DFT results

[r²SCAN+rVV10] Rb3ScBi2 (Ibam): electron mass (along a) = 0.31 m_e, electron mass (along c) = 0.33 m_e, electron mass (along b) = 0.39 m_e
[DFT-r2SCAN] SrCaAu6 (No. 200): electrons per atom (filled shells, Au 5d) = 9.8, band centre from the Fermi level (filled shells, Au 5d) = -4.18 eV